First-principles data

## Hg5SSeTe3 in R3m, +1% uniaxial strain along [0001]
Stillinger-Weber (force field) results
lowest zone-center optical phonon frequency (negative if imaginary): 22.75 cm⁻¹

## AgSO4 in P-1, -3% biaxial strain in the (010) plane
DFT-PBEsol results
lowest zone-center optical phonon frequency (negative if imaginary): 67.99 cm⁻¹